First-principles data

Calculations on In7GaAs4Bi4 (space group Pm) (constrained to the In7GaAs4Sb4 lattice) with r2SCAN meta-GGA yield a mean distance to the nearest neighbour of 2.660 Å and a mean distance from the Bi site to its 4 nearest neighbours of 2.817 Å.
Calculations on C4H10N2S4 (space group P21/c) with r2SCAN+D3(BJ) yield a shortest distance from C to its first shell of neighbours of 1.086 Å and a longest distance from C to its first shell of neighbours of 1.458 Å.
Calculations on Ga2B2N3As (space group P3m1) with r2SCAN+rVV10 yield a volume of 13 Å³/atom.
With EAM (force field), we obtain for PdAu4Ag (space group F-43m) a bulk modulus of 139 GPa.
Calculations on ordered PbSe0.5S1.5 (space group Cmmm) with r2SCAN meta-GGA yield a volume of 25 Å³/atom.
Calculations on HfSTe (space group F-43m) with DFT (PBEsol) yield a longitudinal speed of sound in a polycrystal of 3.045 km/s, a transverse speed of sound in a polycrystal of 1.662 km/s and an elastic Debye temperature of 184.6 K.
Calculations on WPO4 (space group Cmcm) (under 15 GPa) with r2SCAN meta-GGA (remark: doubtful: the cells may be in different spin or electronic states, so their differences needn't come from the stated change) yield a volume of 10 Å³/atom.
Calculations on intermetallic YAg4In (space group Cmmm) with DFT (PBEsol) yield a density of states within about 0.2 eV of the Fermi level of 0.459 states/eV per atom.
Calculations on intermetallic BaLa2Hg4 (space group Immm) (constrained to the BaSr2Hg4 lattice) with HSE06 hybrid DFT yield a density of states within about 0.2 eV of the Fermi level of 0.950 states/eV per atom.
With r2SCAN+rVV10, we obtain for intermetallic In2CoAu3Sn3 (space group P3m1) (remark: not the ground state) a net moment of 0.2 μB/atom.
With DFT (PBEsol), we obtain for scandium yttrium selenide (ScYSe3) (space group P21/m) an energy of formation of -1.8 eV/atom.
With HSE06 hybrid DFT, we obtain for Al5As3Se3 (space group Pmm2) (under 1 GPa) a lattice constant a of 3.926 Å, a lattice constant b of 11.76 Å, a lattice constant c of 5.628 Å, a density of 3.812 g/cm³, a mean distance to the nearest neighbour of 2.391 Å and a shortest distance from As to its first shell of neighbours of 2.430 Å.
With PBEsol+SOC, we obtain for intermetallic Sc4RuCo (space group P4/mmm) ((001) in-plane biaxial strain of +1.5%) a density of states within about 0.2 eV of the Fermi level of 0.751 states/eV per atom, a largest spin moment on one atom of 0.703 μB and a largest orbital moment on one atom, in size of 0.035 μB.
Calculations on Gd2NBi (space group P4/nmm) with DFT (PBEsol) yield an elastic constant C13 of 23.95 GPa, an elastic constant C33 of 130.7 GPa, an elastic constant C44 of 19.60 GPa, a largest spin moment on one atom of 6.902 μB, a Poisson's ratio (Hill average) of 0.301 and a longitudinal speed of sound in a polycrystal of 3.489 km/s.
With DD-r2SCANH, we obtain for C18H22Al2O4Se2 (space group P-1) a calculated band gap of 6.7 eV.
With OFR2, we obtain for Zr6GeSb (space group Pm-3) a calculated band gap of 0.0 eV.